- mixed-valence perovskite CsAuBr3, (100) face, 7.6 Å thick: DFT (r2SCAN) surface energy γ 0.13 J/m^2